Calculated properties

We ran r2SCAN meta-GGA on HfNi$_7$Mn$_8$ (Cmmm) (pair in the middle configuration) and found that its shortest distance between the two Hf atoms is 4.067 Å.
When the (10-11) surface of CoPt$_2$Cu$_2$ (R-3m) (4.6 Å slab) is calculated with PBEsol+DMFT, the theoretical band gap is 0.00 eV.
When Nb substituting for Mo in TiVMo2O10 (P4) (1 in 4) is calculated with r2SCAN meta-GGA, the lattice constant a is 6.719 Å, the lattice constant c is 4.078 Å, the mean distance from the doped site to its 4 nearest neighbours is 1.844 Å and the change in volume per atom is 0.378 %.
When Sr2CaAu2 (P4/mbm) is calculated with HSE06 hybrid DFT (remark: doubtful: it includes the strain energy of another functional's geometry), the energy of formation is -0.60 eV per atom.